* AlB₂N₂P (space group P3m1): PET-OMat-S (machine-learned potential) bulk modulus B_0 195 GPa
* TiAgIrAl (space group F4̄3m): PET-OMAD-S (machine-learned potential) bulk modulus B_0 176 GPa
* alpha-NaCoO₂: PET-OMAD-S (machine-learned potential) bulk modulus B_0 152 GPa
* LaIn (space group Pm3̄m), on the lattice of YIn: LDA bulk modulus B_0 105 GPa